{"formula": "a shorted capacitor of wurtzite Zn0.67Mg0.33O (0001) between W-ended WN(0001) electrodes", "case": "8 cation planes thick, ordered alloy with zigzag chains of the rarer cation, NiAs-type WN strained to fit the film, single domain, at the interface that the polarization points toward", "xc": "r2SCAN+rVV10", "remark": "not checked against measurements; an interface reacted; the film reconstructed here", "N_contacts/A for Mg(film)–W(electrode) [per nm²]": 11.0, "closest Mg(film)···W(electrode) contact [Å]": 3.01, "mean contact distance d(Mg_film–W_electrode) [Å]": 3.07}
{"formula": "Na adatom on Ag(111)", "xc": "DFT-PBEsol", "remark": "the same calculation in r2SCAN+rVV10 missed its lab check on barriers", "activation energy for adatom hopping along the easiest direction [eV]": 0.013}
{"formula": "wurtzite polymorph of Zn0.67Mg0.33O with S substituting for 8.33 of every 100 anions", "case": "no applied stress, one quasirandom Zn32Mg16O44S4 supercell, single-domain homogeneous reversal by way of the h-BN-type structure", "xc": "DFT (LDA)", "remark": "the same calculation in r2SCAN+rVV10 missed its lab check; real films switch at far lower fields", "Ec (intrinsic, max. path slope, forward) [MV/cm]": 15.8, "theoretical intrinsic coercivity from the steepest slope of the polarization-reversal path, backward [MV/cm]": 14.4}
{"formula": "polar orthorhombic (Pca21) ZrO2 with Zn on 3.12% of the cation sites and compensating vacancies on 1.56% of the O sites", "case": "(001) film at +2% biaxial strain, one quasi-random Zr31ZnO63 cell, uniform polarization reversal with oxygen crossing the cation planes, through Pbcm", "xc": "r2SCAN+rVV10", "mean anion travel with respect to the cation sublattice [Å]": 0.751, "anion effective charge Z_eff averaged over its displacement [e]": -2.05}
{"formula": "amorphous 3:2:1 indium-gallium-zinc oxide", "case": "O atom (bonded to 2 In and 1 Zn; to 2 In and 2 Zn without the defect; 2.84 Å from the defect) at interstitial H (charge +1; as a hydroxyl; nearest metals Ga at 2.4 Å, Zn at 2.4 Å, Zn at 2.6 Å, In at 2.6 Å and In at 2.7 Å)", "xc": "LAK on r2SCAN geometries", "remark": "such values missed their lab check; a learned potential made the glass", "¹⁷O QCC (C_Q) [MHz]": 4.44}
{"formula": "a-InGaZnO4 model prepared by cooling at 3 K/ps", "case": "O atom (bonded to 2 In and 2 Zn; 2.79 Å from the defect) at an O vacancy holding two H (charge 0; as two H on metals; the missing O was bonded to 2 In and 2 Zn; nearest metals In at 2.0 Å, Zn at 2.0 Å, Zn at 2.2 Å, In at 2.7 Å and Ga at 3.3 Å)", "xc": "LAK on r2SCAN geometries", "remark": "such values missed their lab check; a learned potential made the glass", "¹⁷O QCC (C_Q) [MHz]": 2.37}
{"formula": "TiO2(110) (rutile, clean surface)", "case": "surface Ti atom (bonded to 5 O, and to Cl of the adsorbate; 1.3 Å below the adsorbate-free surface's top heavy atom; one of 2 alike) beside the adsorbed product of the step Si2Cl6 → SiCl3* + SiCl3* (SiCl3 = trichlorosilyl), at a coverage of 0.87/nm²", "xc": "r2SCAN ΔSCF on r2SCAN+rVV10 geometries", "remark": "its lab check passed, but had no case like this; the product may have lower forms; less sure for a transition metal in a compound", "ΔBE_initial(Ti 2p3/2) vs. substrate peak [eV]": 0.10}
{"formula": "substitutional La on an Hf site near the amorphous HfO2/amorphous InGaZn4O7 interface", "case": "interface 1, depth 0.8 Å into a-HfO2, 5 oxygen neighbors", "xc": "DFT-r2SCAN", "remark": "one site in one model; a metastable level in HSE06; involves a charge at which the stack's own anions bond to each other; the same calculation in HSE06 missed its lab check", "ε(+1/0) − E_VBM, a-InGaZn4O7 [eV]": 1.17}
{"formula": "amorphous SiO2 slab carrying 4.1 F atoms per nm² of surface", "case": "etch step (*O)2SiF2 + CHF3(g) → (*O)SiF3 + *OCHF2 (CHF3 breaking the Si-O back bond; once the site has reacted with 1 HF), fourfold-coordinated Si, initially 1.56/1.57 Å from its F neighbors and 1.60/1.60 Å from its O neighbors, 1.60 Å bond dissociates, 1.45 nm² simulation cell", "xc": "transition-state theory on HSE06-D3(BJ)//r2SCAN+rVV10 with a ωB97M-V cluster correction", "remark": "r2SCAN+rVV10 missed its lab check on barriers; one patch of a glass that a learned potential made; one site of one small amorphous model; the surface is metastable, as it has a lower form", "base-10 logarithm of the reaction rate in s⁻¹ per unoccupied site, starting from the gaseous reactant at 1 Torr and 25 °C": -38.9, "base-10 logarithm of the reaction rate in s⁻¹ per unoccupied site, starting from the gaseous reactant at 1 Torr and 250 °C": -21.6, "base-10 logarithm of the reaction rate in s⁻¹ per unoccupied site, starting from the gaseous reactant at 1 Torr and 600 °C": -12.2, "log10(k/s⁻¹) for barrier crossing from the adsorbed state at 25 °C": -32.0, "log10(k/s⁻¹) for barrier crossing from the adsorbed state at 250 °C": -13.1, "log10(k/s⁻¹) for barrier crossing from the adsorbed state at 600 °C": -3.0}
{"formula": "Al7BN8", "sg": "Cm", "case": "Mn on Al's site, an ordered alloy, on the 4b site with 4 N neighbours at a mean 1.90 Å, with the pure elements as reservoirs", "xc": "DFT-HSE06", "remark": "a hybrid suits this metal reservoir poorly; not checked against measurements", "midgap formation energy [eV]": 2.40, "stable charge state q at midgap EF [e]": -1, "energy of formation for net charge +2 with the electron chemical potential at the VBM [eV]": 0.15, "energy of formation for net charge +1 with the electron chemical potential at the VBM [eV]": 1.31, "energy of formation for net charge 0 with the electron chemical potential at the VBM [eV]": 2.71, "energy of formation for net charge -1 with the electron chemical potential at the VBM [eV]": 4.93}
{"formula": "aminated (001)-oriented monoclinic HfO2 with surface densities of 3.8 nm⁻² for bridging NH2 and 3.8 nm⁻² for bridging OH", "case": "F atom (in F5W; bonded to W, and to Hf of the surface) of reacted WF6 (split into F5H2NW (with NH2 from the slab, on Hf and O) and F (on Hf)), at a coverage of 0.95/nm²", "xc": "PBEsol ΔSCF on r2SCAN+rVV10 geometries", "remark": "not checked against measurements; the surface is metastable, as it has a lower form; other products may be lower", "F 1s binding energy minus that of F bonded to W in gaseous WF6 [eV]": -4.08}
{"formula": "theta-aluminium oxide", "sg": "C2/m, No. 12", "case": "magnesium incorporated on the aluminum sublattice, charge 0, spin 1/2, on the Al site with 6 O at a mean 1.93 Å, about C1 symmetry, nucleus: O with 2 Al at 1.83 to 1.96 Å and 1 Mg at 2.12 Å, with the most spin", "xc": "DD-PBE0 on HSE06 geometries", "remark": "HSE06, which gave the structure, may spread the hole too far", "¹⁷O isotropic hyperfine coupling constant [MHz]": -58.2, "axial component of the ¹⁷O hyperfine tensor, (A∥ − A_iso)/2 [MHz]": -129, "oxygen-17 quadrupole coupling constant (QCC) [MHz]": -15.0, "Voronoi spin population of the atom [electrons]": 0.863}
{"formula": "monolayer SnS2 on a polar monolayer of α-In2Se3-type In2Te3", "case": "2×2 on √3×√3 cells, rotated by 30°, the polar layer strained to fit, the polar layer's dipole towards SnS2, which lies on its fourfold side", "xc": "rev-vdW-DF2", "remark": "not checked against measurements; rough, as the gap is nearly or fully closed; a negative gap means that bands overlap", "theoretical electronic band gap [eV]": -0.08}
{"formula": "amorphous In-Zn-O with In:Zn = 1:2", "case": "O atom (bonded to 2 In and 2 Zn at 2.03 to 2.24 Å), pristine structure from quench run 5", "xc": "r2SCAN with semicore states", "remark": "such values missed their lab check; a learned potential made the glass", "¹⁷O QCC (C_Q) [MHz]": 4.14}
{"formula": "amorphous 2:1:2 indium-gallium-zinc oxide", "case": "In atom (bonded to 6 O; 3.98 Å from the defect) at an O vacancy (charge +2; the missing O was bonded to 2 In, 1 Ga and 1 Zn; nearest metals Ga at 1.6 Å, Zn at 2.1 Å, In at 2.6 Å, In at 2.8 Å and Zn at 3.4 Å)", "xc": "DFT-r2SCAN", "remark": "not checked against measurements; a learned potential made the glass; without the cell's charged background, about 0.2 eV higher per unit of positive charge; with the core hole its sign may differ", "In 1s binding energy shift without final-state effects, relative to the In average in the defect-free film [eV]": -0.09, "initial-state In 1s core-level binding energy shift relative to the same atom in the defect-free structure [eV]": 0.13}
{"formula": "MgCp2 adsorbed on fluorinated rutile SnO2(110), with 4.7 terminal F and 4.7 bridging F per nm²", "case": "molecular adsorption, coverage 0.78 nm⁻²", "xc": "r2SCAN+rVV10", "remark": "partly dissociated, with a bond stretched by over 18%; the gap nearly closes, so it's sensitive to the cell and method; at best metastable, as a reacted form is lower in r2SCAN+rVV10", "Bader net charge on the adsorbed molecule or its fragments [e]": 1.15, "adsorbate-induced shift of the vacuum level [eV]": -2.51, "size of the Hirshfeld-partitioned spin moment on the adsorbed species [Bohr magnetons]": 0.83}